Task: estimate the PBEsol result for Hf2ZrTiO8 in Pm, #6 (uniaxial strain ε = +3% along [001]).
Answer: a-axis length 6.212 Å, unit-cell edge length b 3.909 Å, lattice parameter c 9.716 Å, calculated density 4.392 g cm⁻³, ⟨dNN⟩ 1.932 Å and shortest Ti–X distance (X in the first shell) 1.799 Å

Task: estimate the r2SCAN result for TiCoRhSi in Cmmm, #65.
Answer: a-axis length 5.490 Å, unit-cell edge length b 6.696 Å, lattice parameter c 10.97 Å, calculated density 7.833 g cm⁻³, ⟨dNN⟩ 2.550 Å and shortest Ti–X distance (X in the first shell) 2.517 Å